Simulation summary

gaseous FeOF, name: fluorooxoiron by r2SCAN-D4//ωB97X-D3(BJ) (remark: the quartet is spin-contaminated, so the true gap may differ much; a ground state's spin is unsure) -> ΔE<sub>el</sub>(sextet → quartet) 0.41 eV